DFT results

monoclinic AlInScN3 (space group No. 15), (0 1 0) face, 14.0-Å-thick slab by PET-OMat-S (machine-learned potential) → surface energy 1.88 J/m²
tetragonal Rh5MoV4 (space group No. 123) by PET-OMat-S (machine-learned potential) → bulk modulus 221 GPa
hexagonal Ti4N2PSb (space group No. 187), O(P), 1 out of 4 by r2SCAN → substitution energy -1.91 eV
rhombohedral Zn3Mg2SSe4 (space group No. 160), Cd(Mg) (site 2 of 2), 1 out of 8 by r2SCAN → calculated widest gap near the Fermi level 2.100 eV, calculated gap between filled and empty levels 2.100 eV
tetragonal CdAg2SiS4 (space group No. 121), (1 0 0) face, 11.0-Å-thick slab by SCAN+rVV10 (remark: doubtful: it includes the strain energy of another functional's geometry) → surface energy 0.82 J/m²
tetragonal GaIn4AsSb4 (space group No. 119), (1 0 0) face, 9.0-Å-thick slab by vdW-DF-cx (remark: doubtful: it includes the strain energy of another functional's geometry) → surface energy 0.53 J/m²
monoclinic Sn5BaTe6 (space group No. 12), (0 1 0) face, 6.8-Å-thick slab by r2SCAN+SOC → calculated band gap 0.00 eV
Hf3ZrP4 (space group P3m1), neutral Zr vacancy, 32-atom cell, from the pure elements by PBEsol → formation energy 4.19 eV